DFT results

compound & symmetry & theory & volume [A^3/atom] \\
\hline
GeBi2Se2Te2 & I-4m2 & PET-OMat-S (machine-learned potential) & 32 \\